DFT results

Q: What does r²SCAN+rVV10 give for the reaction O-H* + Ta(NMe2)5 → O-Ta(NMe2)4* + HNMe2 (first ligand exchange) on OH-terminated amorphous InGaZnO₄ (6.9 OH/nm²) (surface supercell of 1.16 nm²) (remark: one patch of a glass that a learned potential made)?
A: The ZPE(adsorbed state before reaction) − ZPE(separated reactants) is -0.04 eV.

Q: What does PBE0-D3(BJ)/SMD//B3LYP-D4 with no outer waters give for the aqueous conversion of [WO(C2HO4)(C2O4)2(H2O)]⁻ (pentagonal bipyramidal, singlet, ligand bound by 5 carboxyl O, protonated at carboxyl O) to [WO(C2HO4)(C2O4)2]⁻ (pentagonal bipyramidal, singlet, ligand bound by 6 carboxyl O, protonated at carboxyl O) (balanced by liquid water; ligand, in any protonation state: oxalate) (remark: not checked against measurements)?
A: The standard Gibbs energy change at 25 °C is -6.2 kJ mol⁻¹.